We ran one-shot HSE06 on r2SCAN+rVV10 orbitals and geometries on a free-standing (-111) film of 6 cation layers cut from monoclinic (P21/c) HfO2 (bare, doped with 1 Ca for Hf and 1 O vacancy per 44 Å² cell, dopants in the outermost cation layer) (remark: the same calculation in r2SCAN+rVV10 missed its lab check) and found that its segregation energy from the film's middle (negative if favorable) is -2.195 eV per Ca.